Calculated properties

Within MACE-MPA-0 (machine-learned potential), Sb substituting for C in SnCSi6 (space group R3m) (1 in 4) is found to have an energy of substitution of -0.9 eV.